unsupported (001) nanosheet comprising 6 cationic layers of m-HfO2 (P21/c), surface loading of 4 H2O for every 26 Å² of each face by HSE06 on r2SCAN+rVV10 geometries (remark: not checked against measurements) => energy relative to the bulk monoclinic (P21/c) phase and free H2O at 0 K -185.4 meV per cation
unsupported (001) nanosheet comprising 6 cationic layers of m-Hf0.5Zr0.5O2 (P21/c), alternating planes of hafnium and zirconium, uptake of 4 H2O per 27 Å² cell on each face by r2SCAN on r2SCAN+rVV10 geometries (remark: not checked against measurements) => energy relative to the bulk monoclinic (P21/c) phase and free H2O at 0 K -246.7 meV per cation, energy of the crystal that it was cut from relative to the bulk monoclinic (P21/c) phase 0.3 meV per cation
free-standing (100) slab of polar orthorhombic (Pca21) ZrO2 with 4 cation layers, c-axis polarization, 2 H2O added to each side of the slab, in-plane cell area 26 Å² by r2SCAN on r2SCAN+rVV10 geometries (remark: not checked against measurements) => energy relative to the bulk monoclinic (P21/c) phase and free H2O at 0 K -3.6 meV per cation, energy of the crystal that it was cut from relative to the bulk monoclinic (P21/c) phase 50.0 meV per cation